Calculated properties

## clean monoclinic HfO2(-111) surface, one impact of a neutral 25 eV Br atom, along the surface normal, aiming point 0.1 Å from the uppermost Hf atom, trajectory missing O at the top by 1.69 Å and Hf 0.9 Å below the top by 0.10 Å, 0 K slab, at the instant of maximum force on the projectile
r2SCAN molecular dynamics results
remark: one trajectory, not a mean
force felt by the impacting particle: 68.8 eV/Å
projectile–Hf nearest-neighbor distance: 1.66 Å
depth of the projectile relative to the highest host atom (positive below, negative above): -0.66 Å

## free monolayer of h-BN, one impact of a neutral 50 eV Ar atom, incident at 30° from the normal, on a line that passes 1.01 Å from N at the top and 0.24 Å from B at the top, slab at 0 K, at the moment of the greatest force on the projectile
r2SCAN molecular dynamics results
remark: one trajectory, not a mean
force felt by the impacting particle: 43.5 eV/Å
projectile–B nearest-neighbor distance: 1.31 Å
depth of the projectile relative to the highest host atom (positive below, negative above): -0.92 Å
Ek(projectile): 17.69 eV

## (2×1)-O phase on Mo(110), with half a monolayer of O in threefold hollow sites, one impact of a neutral 35 eV Ar atom, at normal incidence, aiming point 0.1 Å from the highest-lying atom (O), impact line 0.10 Å from O 1.1 Å higher than the top and 1.65 Å from Mo at the top, slab temperature 0 K, at the maximum of the force on the projectile
r2SCAN molecular dynamics results
remark: one trajectory, not a mean
force felt by the impacting particle: 29.5 eV/Å
projectile–O nearest-neighbor distance: 1.42 Å
depth of the projectile relative to the highest host atom (positive below, negative above): -1.90 Å
Ek(projectile): 9.00 eV

## bare Si(100), with buckled dimers (p(2×2)), one impact of a neutral 50 eV Ne atom, incident along the normal, on a line that passes 1.79 Å from Si at the top and 0.84 Å from Si 1.4 Å below the top, slab at 0 K, at the moment of the greatest force on the projectile
r2SCAN molecular dynamics results
remark: one trajectory, not a mean
force felt by the impacting particle: 43.1 eV/Å
projectile–Si nearest-neighbor distance: 1.22 Å
depth of the projectile relative to the highest host atom (positive below, negative above): 0.84 Å
Ek(projectile): 32.39 eV

## clean TiN(100) surface, one impact of a neutral 25 eV Cl atom, incident along the normal, aimed at a point 0.1 Å from the highest Ti atom, on a line that passes 0.10 Å from Ti 0.2 Å below the top and 0.10 Å from N 2.2 Å below the top, slab at 0 K, at the moment of the greatest force on the projectile
r2SCAN molecular dynamics results
remark: one trajectory, not a mean
force felt by the impacting particle: 72.8 eV/Å
projectile–Ti nearest-neighbor distance: 1.40 Å
depth of the projectile relative to the highest host atom (positive below, negative above): -1.16 Å
Ek(projectile): 2.55 eV

## Cl:Si0.5Ge0.5(100)-2×1 with one terminal Cl on each of the two atoms of every dimer, one impact of a neutral 50 eV Ar atom, 0° incidence, line of flight 1.58 Å from Cl located 1.9 Å above the top and 1.82 Å from Si located 2.5 Å under the top, surface temperature 0 K, at the frame of greatest force on the projectile
r2SCAN molecular dynamics results
remark: one trajectory, not a mean
force felt by the impacting particle: 56.4 eV/Å
projectile–Ge nearest-neighbor distance: 1.49 Å
Ek(projectile): 11.41 eV